Computed values

rev-vdW-DF2 gives OH adsorbed on Mo(321) with a precoverage of 9.0 CO nm⁻² (surface cell area 1.11 nm²) (remark: the layer has a lower arrangement that the search missed; the search may have missed a lower arrangement of the layer) a shortest bond from adsorbate O to surface Mo of 2.16 Å and a O-H bond length within the adsorbate of 0.98 Å.